DFT results

β-gallium oxide (C2/m), pair made of a C-for-O substitution and a N-for-O substitution
functional: HSE06 hybrid DFT
total magnetic moment in charge state +3: 0 μ_B
total magnetic moment in charge state +1: 0 μ_B
total magnetic moment in charge state -1: 0 μ_B

UHBrCl (R3m)
functional: HSE06 hybrid DFT
theoretical monolayer energy gap: 2.46 eV

BaCaGa₄O₈ (Imm2), Co-for-Ga substitution
functional: r2SCAN with HSE06 band edges
remark: further charges may be stable
luminescence band width at 300 K for capture of an electron by the defect with charge +1: 0.65 eV

Sc3As2 (Pnma), (100) surface, ending in Sc over As and Sc
functional: r2SCAN meta-GGA
perpendicular relaxation of the outermost scandium atoms away from the slab's central plane: -0.20 Å

(100) BaTi₂As₂O surface (P4/mmm), outermost layer a half layer of TiAs₂, subsurface BaTiO
functional: r2SCAN meta-GGA
Ti magnetic moment (topmost sites, within atomic spheres): 0.21 μ_B

La₂CdCl₈ (C2/m)
functional: r2SCAN+rVV10
exfoliation energy: 11.9 meV Å⁻²
E_exf: 53 meV/atom
monolayer ionization energy: 7.99 eV
monolayer electron affinity χ: 3.65 eV

Co₂MnSi (P4/mmm), neutral vacancy on the Mn sublattice, Mn-rich
functional: r2SCAN meta-GGA
defect formation energy (no ionic relaxation): 3.10 eV
ΔM_net: -6.8 μ_B

InAlN₂ (Pna2₁), vacancy on the In sublattice
functional: r2SCAN with HSE06 band edges
zero-phonon energy for electron capture at a centre of charge +3: 1.67 eV
relaxation energy for electron capture in charge state +3: 0.62 eV
mean phonon energy of the q → q − 1 electron-capture transition with q = +3: 57 meV
classical barrier for nonradiative electron capture in the +3 charge state: 0.44 eV
peak photon energy emitted if electron capture by the +3 charge state is radiative: 1.05 eV
luminescence band width at 300 K for capture of an electron by the defect with charge +3: 0.49 eV

CrVO4-type indium phosphate, Li interstitial defect
functional: HSE06 hybrid DFT
remark: further charges may be stable
E(+1/0) - E_VBM: 4.38 eV
E_CBM - E(+1/0): 0.08 eV

KCuZrS₃ (Cmcm), Mg-for-Cu substitution, in the growth that favours it most
functional: r2SCAN with HSE06 band edges
formation energy with the Fermi level at midgap: 0.23 eV

SrGeTeO₆ (P312), antisite Te on the Ge sublattice
functional: HSE06 hybrid DFT
remark: further charges may be stable
E(+2/+1) - E_VBM: 3.12 eV
E_CBM - E(+2/+1): 2.01 eV
E(+1/0) - E_VBM: 3.19 eV
E_CBM - E(+1/0): 1.94 eV

In₇AlAs₈ (F4̄3m), As self-interstitial, in the growth that favours it most
functional: r2SCAN+rVV10 with HSE06 band edges
formation energy with the Fermi level at midgap: 2.49 eV

monoclinic germanium phosphide, S-for-P substitution, site 4i at 0.04 0 0.33
functional: r2SCAN+rVV10 with HSE06 band edges
remark: further charges may be stable
E(+1/-1) - E_VBM: 0.71 eV
E_CBM - E(+1/-1): 0.40 eV

HfP₂S₆ (R3)
functional: r2SCAN+rVV10
minimum phosphorus–sulfur bond distance d_min: 2.03 Å
minimum hafnium–sulfur bond distance d_min: 2.55 Å

(011̄2) Ba₃Lu₄O₉ surface (R32), outermost layer O, subsurface Ba, from the bulk band edges
functional: HSE06 hybrid DFT
E_vac − E_CBM: 0.25 eV

(001) Sr₂YRh₄Sn₃ surface (P4̄m2), outermost layer a half layer of Sr, subsurface Sn
functional: r2SCAN meta-GGA
work function Φ: 2.54 eV